PBEsol+DMFT predicts that tetragonal Ti4O5 (I4/m) ((001) plane strained biaxially by +2%) has a largest paramagnetic-state d-shell local moment at long times of 0.200 μB, a largest unscreened (instantaneous) d-shell local moment of 1.435 μB and a ratio of the quasiparticle effective mass to the band mass of 1.389.
rev-vdW-DF2 predicts that monoclinic CdAsI (P21/m) ((001) plane strained biaxially by +1.5%) has an average DOS within approximately ±0.2 eV of the Fermi level of 0.209 states/eV per atom.
optB88-vdW predicts that tetragonal Sc2SbO2 (I4/mmm) has an average DOS within approximately ±0.2 eV of the Fermi level of 0.124 states/eV per atom.
MACE-MPA-0 (machine-learned potential) gives orthorhombic Mo4CoPt2Ni (Amm2) an E_f of -0.07 eV per atom.
AM05 gives monoclinic Ni3AgSn3 (Cm) an average DOS within approximately ±0.2 eV of the Fermi level of 0.527 states/eV per atom.
r²SCAN predicts that tetragonal TiFeNi2 (I4/mmm) (remark: doubtful) has a single-crystal elastic constant C12 of 166.6 GPa, a single-crystal elastic constant C13 of 131.1 GPa, a single-crystal elastic constant C33 of 314.1 GPa, a single-crystal elastic constant C44 of 121.6 GPa, a largest single-site spin moment (m_max) of 2.603 μB and a Voigt-Reuss-Hill Poisson ratio ν_VRH of 0.288.
LDA predicts that Pb4Mg2Se5Te (P-3m1) has a theoretical Eg^dir of 0.224 eV.
r²SCAN predicts that Al5PSb4 (I-4) has an E_f of -0.33 eV per atom.
SevenNet-l3i5 (machine-learned potential) predicts that cubic Ba2UCuS6 (Fm-3m) has a compression modulus of 64 GPa.
TM predicts that orthorhombic CuPt (Pmma) (remark: doubtful) has a ⟨vF⟩ of 3.386 10⁵ m/s.
PBEsol gives tetragonal CdZn2HgS4 (I-4) (lattice parameters set to CdZn2HgSe4 values) an effective mass of electrons of 0.08 m_e.
PET-OMat-S (machine-learned potential) predicts that tetragonal Mn2Co5Pt (P4mm) has a cell volume per atom of 12.2 Å³ per atom.